1. ordered GeBr1.5Cl0.5 (No. 12): r2SCAN+rVV10 shifted to the HSE06 gap direct optical absorption onset E_onset at 1 μm⁻¹ 3.34 eV, computed absorption edge offset above Eg 0.38 eV, direct optical absorption onset E_onset at 10 μm⁻¹ 4.07 eV, direct contribution to the absorption coefficient at 589 nm 0.00 per μm, η_max of an ideal 0.5 μm thick solar cell (direct transitions only) 2.6 %
2. C22H28N6O8Zn (No. 2): r2SCAN+rVV10 shifted to the HSE06 gap direct optical absorption onset E_onset at 1 μm⁻¹ 3.69 eV, computed absorption edge offset above Eg 0.00 eV, direct optical absorption onset E_onset at 10 μm⁻¹ 3.70 eV, direct contribution to the absorption coefficient at 589 nm 0.00 per μm, η_max of an ideal 0.5 μm thick solar cell (direct transitions only) 0.6 %
3. C9H14Cl4 (P-1): r2SCAN+rVV10 shifted to the HSE06 gap direct optical absorption onset E_onset at 1 μm⁻¹ 6.06 eV, computed absorption edge offset above Eg 0.08 eV, direct optical absorption onset E_onset at 10 μm⁻¹ 7.18 eV, direct contribution to the absorption coefficient at 589 nm 0.00 per μm, η_max of an ideal 0.5 μm thick solar cell (direct transitions only) 0.0 %
4. CaCrP2O7 (P-1): r2SCAN+U shifted to the HSE06 gap direct optical absorption onset E_onset at 1 μm⁻¹ 5.39 eV, computed absorption edge offset above Eg 0.72 eV, direct optical absorption onset E_onset at 10 μm⁻¹ 6.14 eV, direct contribution to the absorption coefficient at 589 nm 0.00 per μm, η_max of an ideal 0.5 μm thick solar cell (direct transitions only) 0.0 %
5. CsRbGa2Br8 (No. 148): r2SCAN+rVV10 shifted to the HSE06 gap direct optical absorption onset E_onset at 1 μm⁻¹ 4.97 eV, computed absorption edge offset above Eg 0.04 eV, direct optical absorption onset E_onset at 10 μm⁻¹ 5.41 eV, direct contribution to the absorption coefficient at 589 nm 0.00 per μm, η_max of an ideal 0.5 μm thick solar cell (direct transitions only) 0.0 %
6. CoTe6O13 (No. 2): r2SCAN+U shifted to the HSE06 gap direct optical absorption onset E_onset at 1 μm⁻¹ 3.98 eV, computed absorption edge offset above Eg 0.06 eV, direct optical absorption onset E_onset at 10 μm⁻¹ 4.28 eV, direct contribution to the absorption coefficient at 589 nm 0.00 per μm, η_max of an ideal 0.5 μm thick solar cell (direct transitions only) 0.0 %
7. La2(SeO3)3 (P-1): r2SCAN shifted to the HSE06 gap direct optical absorption onset E_onset at 1 μm⁻¹ 5.57 eV, computed absorption edge offset above Eg 0.10 eV, direct optical absorption onset E_onset at 10 μm⁻¹ 5.75 eV, direct contribution to the absorption coefficient at 589 nm 0.00 per μm, η_max of an ideal 0.5 μm thick solar cell (direct transitions only) 0.0 %
8. Ca4Al3CrSiBO14 (No. 1): r2SCAN+U shifted to the HSE06 gap direct optical absorption onset E_onset at 1 μm⁻¹ 4.04 eV, computed absorption edge offset above Eg 0.17 eV, direct optical absorption onset E_onset at 10 μm⁻¹ 6.49 eV, direct contribution to the absorption coefficient at 589 nm 0.00 per μm, η_max of an ideal 0.5 μm thick solar cell (direct transitions only) 0.0 %
9. CsTlFe2Cl8 (No. 12): r2SCAN+U+rVV10 shifted to the HSE06 gap direct optical absorption onset E_onset at 1 μm⁻¹ 3.42 eV, computed absorption edge offset above Eg 0.07 eV, direct optical absorption onset E_onset at 10 μm⁻¹ 3.56 eV, direct contribution to the absorption coefficient at 589 nm 0.00 per μm, η_max of an ideal 0.5 μm thick solar cell (direct transitions only) 1.6 %
10. Zn2(BO3)Br (R-3c): r2SCAN shifted to the HSE06 gap direct optical absorption onset E_onset at 1 μm⁻¹ 4.84 eV, computed absorption edge offset above Eg 0.07 eV, direct optical absorption onset E_onset at 10 μm⁻¹ 5.83 eV, direct contribution to the absorption coefficient at 589 nm 0.00 per μm, η_max of an ideal 0.5 μm thick solar cell (direct transitions only) 0.0 %
11. Na2HgPdF6 (No. 1): r2SCAN shifted to the HSE06 gap direct optical absorption onset E_onset at 1 μm⁻¹ 3.70 eV, computed absorption edge offset above Eg 0.33 eV, direct optical absorption onset E_onset at 10 μm⁻¹ 5.74 eV, direct contribution to the absorption coefficient at 589 nm 0.00 per μm, η_max of an ideal 0.5 μm thick solar cell (direct transitions only) 0.7 %
12. CsMo4O4(P3O10)(P2O7)2 (P-1): r2SCAN+U shifted to the HSE06 gap direct optical absorption onset E_onset at 1 μm⁻¹ 3.35 eV, computed absorption edge offset above Eg 0.13 eV, direct optical absorption onset E_onset at 10 μm⁻¹ 4.90 eV, direct contribution to the absorption coefficient at 589 nm 0.00 per μm, η_max of an ideal 0.5 μm thick solar cell (direct transitions only) 1.5 %
13. RbUNbO6 (Imma): r2SCAN shifted to the HSE06 gap direct optical absorption onset E_onset at 1 μm⁻¹ 3.97 eV, computed absorption edge offset above Eg 0.56 eV, direct optical absorption onset E_onset at 10 μm⁻¹ 4.22 eV, direct contribution to the absorption coefficient at 589 nm 0.00 per μm, η_max of an ideal 0.5 μm thick solar cell (direct transitions only) 0.2 %
14. NaBS2O8 (No. 13): r2SCAN shifted to the HSE06 gap direct optical absorption onset E_onset at 1 μm⁻¹ 9.04 eV, computed absorption edge offset above Eg 0.80 eV, direct optical absorption onset E_onset at 10 μm⁻¹ 9.88 eV, direct contribution to the absorption coefficient at 589 nm 0.00 per μm, η_max of an ideal 0.5 μm thick solar cell (direct transitions only) 0.0 %
15. Sr2FeAlO5 (No. 36): r2SCAN+U shifted to the HSE06 gap direct optical absorption onset E_onset at 1 μm⁻¹ 3.75 eV, computed absorption edge offset above Eg 0.10 eV, direct optical absorption onset E_onset at 10 μm⁻¹ 3.94 eV, direct contribution to the absorption coefficient at 589 nm 0.00 per μm, η_max of an ideal 0.5 μm thick solar cell (direct transitions only) 0.5 %
16. K4GeBr6 (No. 128): r2SCAN+rVV10 shifted to the HSE06 gap direct optical absorption onset E_onset at 1 μm⁻¹ 4.07 eV, computed absorption edge offset above Eg 0.12 eV, direct optical absorption onset E_onset at 10 μm⁻¹ 4.10 eV, direct contribution to the absorption coefficient at 589 nm 0.00 per μm, η_max of an ideal 0.5 μm thick solar cell (direct transitions only) 0.0 %
17. SrPdWO6 (No. 149): r2SCAN shifted to the HSE06 gap direct optical absorption onset E_onset at 1 μm⁻¹ 3.32 eV, computed absorption edge offset above Eg 0.14 eV, direct optical absorption onset E_onset at 10 μm⁻¹ 3.54 eV, direct contribution to the absorption coefficient at 589 nm 0.00 per μm, η_max of an ideal 0.5 μm thick solar cell (direct transitions only) 2.1 %
18. K2TlGaO4 (No. 82): r2SCAN shifted to the HSE06 gap direct optical absorption onset E_onset at 1 μm⁻¹ 2.83 eV, computed absorption edge offset above Eg 0.03 eV, direct optical absorption onset E_onset at 10 μm⁻¹ 3.45 eV, direct contribution to the absorption coefficient at 589 nm 0.00 per μm, η_max of an ideal 0.5 μm thick solar cell (direct transitions only) 6.4 %
19. BaBiAlS4 (P21/m): r2SCAN+rVV10 shifted to the HSE06 gap direct optical absorption onset E_onset at 1 μm⁻¹ 3.01 eV, computed absorption edge offset above Eg 0.22 eV, direct optical absorption onset E_onset at 10 μm⁻¹ 3.26 eV, direct contribution to the absorption coefficient at 589 nm 0.00 per μm, η_max of an ideal 0.5 μm thick solar cell (direct transitions only) 4.2 %
20. Ca6EuO(PO4)4 (No. 166): r2SCAN shifted to the HSE06 gap direct optical absorption onset E_onset at 1 μm⁻¹ 4.66 eV, computed absorption edge offset above Eg 0.76 eV, direct optical absorption onset E_onset at 10 μm⁻¹ 9.23 eV, direct contribution to the absorption coefficient at 589 nm 0.00 per μm, η_max of an ideal 0.5 μm thick solar cell (direct transitions only) 0.0 %
21. BiGaTeO6 (No. 149): r2SCAN shifted to the HSE06 gap + spin-orbit coupling direct optical absorption onset E_onset at 1 μm⁻¹ 3.16 eV, computed absorption edge offset above Eg 0.11 eV, direct optical absorption onset E_onset at 10 μm⁻¹ 3.81 eV, direct contribution to the absorption coefficient at 589 nm 0.00 per μm, η_max of an ideal 0.5 μm thick solar cell (direct transitions only) 2.9 %
22. Ag3GeF7 (No. 8): r2SCAN shifted to the HSE06 gap direct optical absorption onset E_onset at 1 μm⁻¹ 3.17 eV, computed absorption edge offset above Eg 0.61 eV, direct optical absorption onset E_onset at 10 μm⁻¹ 4.30 eV, direct contribution to the absorption coefficient at 589 nm 0.00 per μm, η_max of an ideal 0.5 μm thick solar cell (direct transitions only) 2.6 %
23. PbCdI4 (C2/m): r2SCAN+rVV10 shifted to the HSE06 gap direct optical absorption onset E_onset at 1 μm⁻¹ 3.30 eV, computed absorption edge offset above Eg 0.51 eV, direct optical absorption onset E_onset at 10 μm⁻¹ 3.60 eV, direct contribution to the absorption coefficient at 589 nm 0.00 per μm, η_max of an ideal 0.5 μm thick solar cell (direct transitions only) 1.8 %
24. C8H12Cd2O11 (P-1): r2SCAN+rVV10 shifted to the HSE06 gap direct optical absorption onset E_onset at 1 μm⁻¹ 6.35 eV, computed absorption edge offset above Eg 0.18 eV, direct optical absorption onset E_onset at 10 μm⁻¹ 6.99 eV, direct contribution to the absorption coefficient at 589 nm 0.00 per μm, η_max of an ideal 0.5 μm thick solar cell (direct transitions only) 0.0 %